{"compound": "UPtAs", "space_group": "P63/mmc", "method": "r2SCAN meta-GGA", "calculated density [g cm⁻³]": 13.36, "energy above the convex hull of competing phases [meV per atom]": -7, "cohesive energy Ec [eV per atom]": 5.67, "total density of states (TDOS) at EF [per eV per atom]": 0.53}
{"compound": "CsAgTe", "space_group": "P6_3/mmc", "method": "r2SCAN+rVV10", "shear modulus G [GPa]": 15.6, "Young's modulus [GPa]": 39.4}
{"compound": "Ce2MgSn2", "space_group": "P4/mbm", "method": "r2SCAN meta-GGA", "volume per atom [Å³ per atom]": 29}
{"compound": "SrTaCrB6", "space_group": "Imm2", "method": "r2SCAN meta-GGA", "volume per atom [Å³ per atom]": 11}
{"compound": "LuMgAl", "space_group": "Imma", "method": "r2SCAN meta-GGA", "magnetic moment per atom [μB/atom]": 0.0}
{"compound": "Pd15Tl3Bi2", "space_group": "P4/mmm", "method": "r2SCAN meta-GGA", "computed band gap [eV]": 0.0}
{"compound": "LiCoAlH5", "space_group": "Imm2", "system": "no spin", "method": "r2SCAN meta-GGA", "volume per atom [Å³ per atom]": 7}
{"compound": "Co3Zn5Ga4", "space_group": "P4/mmm", "method": "r2SCAN meta-GGA", "largest atom-resolved magnetic moment [μB]": 0.56, "spontaneous magnetization [T]": 0.00, "absolute value of the spin polarization at EF [%]": 0.0}
{"compound": "La3Te4", "space_group": "C2/m", "method": "r2SCAN meta-GGA", "magnetic moment per atom [μB/atom]": 0.0}
{"compound": "WNiP2", "space_group": "P6_3/mmc", "method": "r2SCAN+rVV10", "calculated density [g cm⁻³]": 9.48, "energy above the convex hull of competing phases [meV per atom]": -48, "cohesive energy Ec [eV per atom]": 5.62, "total density of states (TDOS) at EF [per eV per atom]": 0.23}
{"compound": "BeSiO3", "space_group": "Aem2", "method": "DD-r2SCANH", "computed band gap [eV]": 10.1}
{"compound": "Hg3O2Cl2", "space_group": "I213", "method": "HSE06+D3", "computed band gap [eV]": 2.2}
{"compound": "RaMn2ThO6", "space_group": "P4/mmm", "method": "r2SCAN+U", "magnetic moment per atom [μB/atom]": 0.8}
{"compound": "bromine pentafluoride", "space_group": "I4", "method": "AFQMC on cohesion (against r2SCAN+rVV10)", "AFQMC correction to E_coh [eV per atom]": -0.24}
{"compound": "CuNbS3", "space_group": "Pnma", "method": "r2SCAN+rVV10", "CBM effective mass [m0]": 1.56}
{"compound": "cadmium tin arsenide", "space_group": "P-4m2", "method": "r2SCAN meta-GGA", "volume per atom [Å³ per atom]": 28}
{"compound": "Na2OsTaO6", "space_group": "P21/m", "method": "r2SCAN meta-GGA", "volume per atom [Å³ per atom]": 11}
{"compound": "UTa4C2N3", "space_group": "R-3m", "method": "r2SCAN meta-GGA", "calculated density [g cm⁻³]": 14.82, "energy above the convex hull of competing phases [meV per atom]": 129, "cohesive energy Ec [eV per atom]": 7.71, "total density of states (TDOS) at EF [per eV per atom]": 0.39}
{"compound": "HfTeSe", "space_group": "Cm", "method": "HSE06 hybrid DFT", "computed band gap [eV]": 0.5}
{"compound": "Ca3MgSi2O8", "space_group": "P21/c", "expt.": "density = 3.33 g/cm³ (merwinite)", "method": "r2SCAN meta-GGA", "calculated density [g cm⁻³]": 3.33, "energy above the convex hull of competing phases [meV per atom]": 17, "cohesive energy Ec [eV per atom]": 6.11}
{"compound": "ZnMn2Se4", "space_group": "Fd-3m", "system": "transition: Curie", "expt.": "Curie-Weiss temperature = -560 K (spinel)", "method": "PBE linear response", "paramagnetic Curie temperature θp from linear-response theory [K]": 302, "energy width of the spin-wave dispersion from a linear-response (LR) calculation [meV]": 51}
{"compound": "Sr2MnOsO6", "space_group": "C2/c", "system": "transition: Curie", "method": "PBE force theorem, mean field", "MFA Curie temperature from force-theorem Jij [K]": 692}
{"compound": "TiCuGe", "space_group": "I4/mmm", "method": "r2SCAN+rVV10", "calculated density [g cm⁻³]": 7.12, "energy above the convex hull of competing phases [meV per atom]": -38, "cohesive energy Ec [eV per atom]": 4.87, "total density of states (TDOS) at EF [per eV per atom]": 0.31}
{"compound": "D022-scandium trialuminide", "space_group": "I4/mmm", "expt.": "ScAl3 (Pm-3m): density = 3.032 g/cm³ (X-ray density)", "method": "r2SCAN meta-GGA", "calculated density [g cm⁻³]": 2.97, "cohesive energy Ec [eV per atom]": 4.08, "total density of states (TDOS) at EF [per eV per atom]": 0.47}